First-principles data

The (21-34) surface of HfNb3O6 in R-3 (ending in Hf0.5Nb0.5O2 (out of HfNb3O6) over Hf0.5Nb2.5O4 (out of HfNb3O6) and HfNb3O6) was studied in r2SCAN, where its surface energy σ equals 1.43 J/m2.